Simulation summary

When a (0001)-oriented NdHfSbO$_6$ surface (P312, #149) is calculated with r2SCAN, the surface energy is 1.21 J/m².

We ran r²SCAN+rVV10 on a (001)-oriented Ca$_3$Ti$_2$O$_7$ surface (Cmc2$_1$, #36) and found that its surface energy is 1.32 J/m².

When a (10$\bar{1}$1)-oriented LaSeF surface (P6$_3$/mmc, #194) is calculated with r2SCAN, the surface energy is 0.69 J/m².

When the (010) surface of CaSn2O3 (Pcca) is calculated with r²SCAN+rVV10, the surface energy is 0.08 J/m².

When a (100)-oriented Zn$_2$TaN$_3$ surface (Cmc2$_1$, #36) is calculated with r2SCAN, the surface energy is 1.12 J/m².

When the (0001) surface of ScZrMnCo3 (R3m) is calculated with r2SCAN, the surface energy is 2.18 J/m².

When a (11$\bar{1}$)-oriented Y$_{24}$Al$_7$MoO$_{48}$ surface (P1, #1) is calculated with r2SCAN, the surface energy is 1.11 J/m².

When a (001)-oriented K$_2$Nb$_3$F$_9$ surface (C2/m, #12) is calculated with r2SCAN, the surface energy is 0.11 J/m².

When a (107)-oriented Hf$_2$Au surface (I4/mmm, #139) is calculated with r2SCAN, the surface energy is 1.94 J/m².

We ran r2SCAN on a (111)-oriented Cr$_2$Ru surface (Fd$\bar{3}$m, #227) and found that its surface energy is 3.10 J/m².

We ran r²SCAN+rVV10 on a (20$\bar{2}$1)-oriented Al$_3$BC$_3$ surface (P6$_3$/mmc, #194) (remark: may be polar) and found that its surface energy is 2.13 J/m².

We ran r²SCAN+rVV10 on a (401)-oriented BiOS surface (Cmce, #64) and found that its surface energy is 0.51 J/m².